First-principles data

Within ωB97X-D3(BJ), gaseous CuCp(NCMe)⁻ (doublet, rearranged, anion of: (acetonitrile)(cyclopentadienyl)copper) is found to have a d(Cu–N) of 2.760 Å.